Formula & Case & Method & Remark & Core-level O 1s binding-energy shift (relative to its element's mean in the defect-free film) [eV] \\
\hline
amorphous InGaZnO$_{4}$ with a low mass density of 5.24 g cm⁻³ & O atom (neighbours In at 2.13 Å (which has 5 O), In at 2.15 Å (6 O), In at 2.16 Å (6 O)), pristine structure from quench run 2 & LAK ΔSCF on r2SCAN geometries & not checked against measurements; a learned potential made the glass & -0.63 \\